DFT results

- bare ($\bar{1}$11) surface of monoclinic HfO$_{2}$, C atom (bonded to 3 H and Ga, and to Hf of the surface) of intact adsorbed GaMe3, adsorbate coverage of 0.76 per nm²: HSE06 ΔSCF on r2SCAN+rVV10 geometries (remark: not checked against measurements) chemical shift ΔE$_{b}$ of the C 1s core level relative to C with 3 H and one Ga as bonded neighbours in an isolated Ga(CH3)3 molecule -0.93 eV
- pristine ruthenium (0001) substrate, C atom (in C9H10O3Ru; bonded to 3 C, and to Ru of the surface) of reacted tricarbonyl(2,3-dimethylbutadiene)ruthenium (split into C8H10O2Ru (on Ru) and CO (on Ru)), adsorbate coverage of 0.99 per nm²: RPBE ΔSCF on r2SCAN+rVV10 geometries (remark: not checked against measurements; other products may be lower) core-level C 1s binding-energy shift (relative to C bonded to 3 C and Ru in gaseous Ru(dmbd)(CO)3, after adding the adsorbate-free surface's work function) -1.67 eV
- α-SiO$_{2}$(0001) (quartz) with 9.7 geminal Si–OH groups per nm², C atom (in C3H10N, which has no bond to the surface; bonded to 3 H and C) of reacted HNEtMe (turned into C3H10N (with H from the slab, with no bond to the surface)), adsorbate coverage of 0.70 per nm²: PBEsol ΔSCF on r2SCAN+rVV10 geometries (remark: not checked against measurements; other products may be lower) core-level C 1s binding-energy shift (relative to C bonded to 3 H and C in gaseous HNEtMe) 0.44 eV
- pristine molybdenum (110) substrate, C atom (bonded to 3 H and O) of intact adsorbed MeOH, adsorbate coverage of 0.89 per nm²: RPBE ΔSCF on r2SCAN+rVV10 geometries (remark: not checked against measurements; at best metastable, as a reacted form is lower) core-level C 1s binding-energy shift (relative to C bonded to 3 H and O in gaseous MeOH, after adding the adsorbate-free surface's work function) -1.44 eV
- clean (100) surface of silicon with p(2×2) ordering of buckled dimers, C atom (in C2H6N; bonded to 3 H and N; one of 2 alike) of reacted SiH(NMe2)3 (split into C4H13N2Si (on Si) and C2H6N (on Si)), adsorbate coverage of 0.85 per nm²: HSE06 ΔSCF on r2SCAN+rVV10 geometries (remark: not checked against measurements; other products may be lower) C 1s core-level shift relative to C bonded to 3 H and N in gas-phase SiH(NMe2)3 -0.43 eV
- bare AlN(10$\bar{1}$0) surface, C atom (bonded to H and 2 O, and to N of the surface) of intact adsorbed HCOOH, adsorbate coverage of 1.08 per nm²: PBEsol ΔSCF on r2SCAN+rVV10 geometries (remark: not checked against measurements; at best metastable, as a reacted form is lower) ΔBE(C 1s) vs. C bonded to H and 2 O in HCOOH(g) -2.99 eV
- pristine cobalt (0001) substrate, C atom (in C2H6N; bonded to 3 H and N; one of 2 alike) of the adsorbed product of the step SiMe3* → SiMe2* + Me* (earlier: SiMe3(NMe2) dissociates at its bond to NMe2), adsorbate coverage of 1.19 per nm²: r2SCAN ΔSCF on r2SCAN+rVV10 geometries (remark: not checked against measurements; the product may have lower forms) C 1s binding energy plus the adsorbate-free surface's work function, minus the 1s binding energy of C bonded to 3 H and one N in gas-phase Me3SiNMe2 -1.02 eV, C 1s core-level shift in the initial-state approximation, referenced to C bonded to 3 H and N in gaseous Me3SiNMe2 and vacuum-aligned by adding the adsorbate-free surface's work function 1.51 eV, final-state contribution to the C 1s core-level shift relative to C bonded to 3 H and N in gas-phase SiMe3(NMe2) (work function of the adsorbate-free surface added) -2.53 eV
- SiO$_{2}$ on 4H-SiC(0001) and (000-1) (model 4), C atom (bonded to 1 C at 1.64 Å and 3 Si at 1.92 to 1.94 Å; 2.1 Å from the defect's centre; 1.3 Å into the 4H-SiC from the interface at the Si face (0001) of 4H-SiC) at a C dangling bond (backed by three C, a C on a Si site of the top layer) with added Cl (charge 0; at the interface at the Si face (0001) of 4H-SiC) in a stack: HSE06 ΔSCF (remark: atoms' shifts narrowly missed their lab check; one small model of the interface) C 1s chemical shift relative to the same atom in the absence of the defect 0.17 eV
- hydroxylated α-Al$_{2}$O$_{3}$(0001) (15.3 bridging OH/nm²), C atom (in C6H18N3Zr; bonded to 3 H and N; one of 6 alike) of the adsorbed product of the step O-H* + Zr(NMe2)4 → O-Zr(NMe2)3* + HNMe2, adsorbate coverage of 0.73 per nm²: HSE06 ΔSCF on r2SCAN+rVV10 geometries (remark: not checked against measurements; the product may have lower forms) binding-energy shift of the C 1s photoelectron peak relative to the C site bonded to 3 H and N in the gas-phase TDMAZ precursor -1.62 eV
- pristine iridium (111) substrate, C atom (bonded to H and 2 C, and to Ir of the surface; C-C 1.49 to 1.52 Å, C-surface Ir 2.19 Å) of intact adsorbed RuCp2, adsorbate coverage of 0.98 per nm²: RPBE ΔSCF on r2SCAN+rVV10 geometries (remark: not checked against measurements; partly dissociated, with a bond stretched by over 18%; at best metastable, as a reacted form is lower) binding-energy shift ΔE$_{B}$ of the C 1s level from that of C bound to H, 2 C and Ru in gaseous Cp2Ru after addition of the adsorbate-free surface's work function φ -0.58 eV
- clean (010)-oriented NiSi surface (Pnma convention, b shorter than a and c), C atom (bonded to H and 2 C, and to Ni of the surface; one of 2 alike) of intact adsorbed pyridine, adsorbate coverage of 0.89 per nm²: RPBE ΔSCF on r2SCAN+rVV10 geometries (remark: not checked against measurements; the thin slab distorts; the surface is metastable, as it has a lower form) core-level C 1s binding-energy shift (relative to C bonded to H and 2 C in gaseous pyridine, 1.39 and 1.39 Å from its heavy neighbours, after adding the adsorbate-free surface's work function) -1.85 eV
- bare RuAl(110) surface, C atom (bonded to N and 2 C; C-N 1.37 Å, C-C 1.41 to 1.45 Å) of intact adsorbed benzotriazole, adsorbate coverage of 1.00 per nm²: PBEsol ΔSCF on r2SCAN+rVV10 geometries (remark: not checked against measurements) core-level C 1s binding-energy shift (relative to C bonded to N and 2 C in gaseous benzotriazole, 1.38, 1.40 and 1.41 Å from its heavy neighbours, after adding the adsorbate-free surface's work function) -1.40 eV
- Si$_{0.5}$Ge$_{0.5}$(100) passivated with OH on the Si end and H on the Ge end of every dimer, switching sides from one dimer to the next in the row, C atom (in C5H8O2; bonded to H and 2 C) of reacted acetylacetone (enol) (inserted into a surface Ge-Si bond), adsorbate coverage of 0.82 per nm²: PBEsol ΔSCF on r2SCAN+rVV10 geometries (remark: not checked against measurements; one random arrangement of the alloy; other products may be lower) ΔE$_{B}$(C 1s) relative to gas-phase acacH (C bonded to H and 2 C) -1.62 eV
- C (carbon) (Fd$\bar{3}$m), arsenic on a lattice site neighboring a carbon self-interstitial, charge -1, atom: C with 3 C at 1.33 to 1.38 Å, part of the defect: HSE06 ΔSCF on r2SCAN geometries (remark: such values missed their lab check) C 1s XPS chemical shift relative to the defect-free host -6.58 eV
- bare NiAl(110), C atom (bonded to 3 H and C; one of 2 alike) of intact adsorbed SiH3(NEt2), coverage 1.08 per nm²: RPBE ΔSCF on r2SCAN+rVV10 geometries (remark: not checked against measurements; the hole is probably overscreened in this small cell) core-level C 1s binding-energy shift (relative to C bonded to 3 H and C in gaseous SiH3(NEt2), after adding the adsorbate-free surface's work function) -0.76 eV
- pristine tungsten (110) substrate, C atom (bonded to H, 2 C and Ru; C-C 1.41 to 1.43 Å, C-Ru 2.32 Å; one of 2 alike) of intact adsorbed Ru(EtCp)2, adsorbate coverage of 0.88 per nm²: r2SCAN ΔSCF on r2SCAN+rVV10 geometries (remark: not checked against measurements; partly dissociated, with a bond stretched by over 18%) ΔE$_{B}$(C 1s) after adding the work function Φ of the adsorbate-free surface, relative to C bound to H, 2 C and Ru in gaseous (EtCp)2Ru (1.43, 1.43 and 2.18 Å from its non-H neighbors) -0.27 eV, initial-state part of the C 1s shift (relative to C bonded to H, 2 C and Ru in gaseous Ru(EtCp)2, 1.43, 1.43 and 2.18 Å from its heavy neighbours, after adding the adsorbate-free surface's work function) 1.94 eV, final-state (screening) part of the C 1s shift (relative to C bonded to H, 2 C and Ru in gaseous Ru(EtCp)2, 1.43, 1.43 and 2.18 Å from its heavy neighbours, after adding the adsorbate-free surface's work function) -2.21 eV